At the r2SCAN+SOC level, a (100) slab of GaB$_{2}$As$_{2}$Sb (#44) (3.5 Å thick layer) shows an E$_{vac}$ − E$_{VBM}$ of 5.12 eV.

At the DFT (r2SCAN) level, Lu substituting for Ba in tetragonal BaTiO3 (P4mm) (1 in 8) (remark: doubtful: the result may have an error that comes from the set-up or the analysis) shows an average bond length at the dopant site (12 nearest neighbors) of 2.769 Å.